Simulation summary

ordered WGe0.75Si1.25 (space group Cm), +3.6% biaxial strain in the (010) plane by DFT-PBEsol -> density of states N(E) averaged over approximately EF ± 0.4 eV 0.229 states/eV per atom, strain energy per atom 54.18 meV/atom, half-trace of the in-plane stress tensor (compression negative) 15.76 GPa
C10H4Bi2S2 (space group P21/c) by SOGGA -> density of states N(E) averaged over approximately EF ± 0.4 eV 0.095 states/eV per atom
ordered Mg0.5Cd0.5Cu2O3 (space group Pmm2) by DFT (r2SCAN) -> density of states N(E) averaged over approximately EF ± 0.4 eV 0.322 states/eV per atom
Zr5Al3 (space group I4/mcm) by DFT (r2SCAN) (remark: doubtful: the average over energy may be far from the value at the Fermi level itself, and can even change the other way) -> density of states N(E) averaged over approximately EF ± 0.4 eV 1.025 states/eV per atom
Ti-V-Fe compound Ti5VFe6 (space group Immm) by DFT (r2SCAN) (remark: doubtful) -> density of states N(E) averaged over approximately EF ± 0.4 eV 0.529 states/eV per atom, degree of spin polarisation around EF 47.17 %, maximum site-projected spin moment 0.890 Bohr magnetons
barium scandium hafnium oxide (Ba3Sc2HfO9) (space group P-3m1), +0.5% biaxial strain in the (0001) plane by DFT (r2SCAN) -> density of states N(E) averaged over approximately EF ± 0.4 eV 0.801 states/eV per atom, strain energy per atom 0.447 meV/atom, half-trace of the in-plane stress tensor (compression negative) 1.194 GPa
Ag-Ni-In compound AgNi8In3 (space group R3m), at 5 GPa by r2SCAN-L -> density of states N(E) averaged over approximately EF ± 0.4 eV 1.040 states/eV per atom
Ag2Sb2MnTe6 (space group C2/m) by DFT (r2SCAN) -> density of states N(E) averaged over approximately EF ± 0.4 eV 0.408 states/eV per atom, degree of spin polarisation around EF 36.43 %, shear modulus (VRH average) 17.51 GPa, Young's modulus (Voigt–Reuss–Hill average) 45.93 GPa, maximum site-projected spin moment 4.256 Bohr magnetons, Poisson's ratio (Hill) 0.312
TaMoCN (space group P63mc), P3m1 order with 25% unlike pairs by DFT-PBEsol (remark: doubtful: a label or description may not fit the structure that was computed) -> density of states N(E) averaged over approximately EF ± 0.4 eV 0.456 states/eV per atom, energy difference ΔE with respect to the P3m1 arrangement having 12% dissimilar-atom pairs 25.52 meV/atom
Nb-W-Co-Cu compound NbWCo9Cu (space group R3m) by DFT-PBEsol -> density of states N(E) averaged over approximately EF ± 0.4 eV 1.075 states/eV per atom, degree of spin polarisation around EF -44.08 %, shear modulus (VRH average) 108.7 GPa, Young's modulus (Voigt–Reuss–Hill average) 285.1 GPa, elastic stiffness coefficient c11 411.6 GPa, elastic stiffness coefficient c12 191.6 GPa
NbPt4S4Se6 (space group P3m1) by GFN1-xTB (tight binding) -> density of states N(E) averaged over approximately EF ± 0.4 eV 0.448 states/eV per atom
Y8C2BiPb3 (space group Amm2), -0.8% biaxial strain in the (001) plane by DFT-PBEsol -> density of states N(E) averaged over approximately EF ± 0.4 eV 0.470 states/eV per atom, strain energy per atom 1.782 meV/atom, half-trace of the in-plane stress tensor (compression negative) -1.383 GPa
ZrTi4Se10 (space group P-3m1), at 4 GPa by HSE06+D3(BJ) -> density of states N(E) averaged over approximately EF ± 0.4 eV 0.188 states/eV per atom
ordered SnZnTe0.75Se1.25 (space group Cmm2) by DFT (LDA) -> density of states N(E) averaged over approximately EF ± 0.4 eV 0.122 states/eV per atom
Ru-Cu-Al compound Ru2CuAl6 (space group C2/c), -1.5% uniaxial strain along [010], other dimensions held by DFT-PBEsol -> density of states N(E) averaged over approximately EF ± 0.4 eV 0.466 states/eV per atom, strain energy per atom 1.846 meV/atom, uniaxial stress (tension positive) -2.358 GPa
Cu5AuAg2In6Sn2 (space group Fmm2), -1.2% biaxial strain in the (010) plane by BEEF-vdW (remark: doubtful) -> density of states N(E) averaged over approximately EF ± 0.4 eV 0.315 states/eV per atom